First-principles data

DFT (LDA) gives InGa2AlAs4 in P-4m2 (on the lattice of InGa2AlP4) a directional harmonic mean hole mass ⟨1/mh*⟩⁻¹ of 0.152 m0.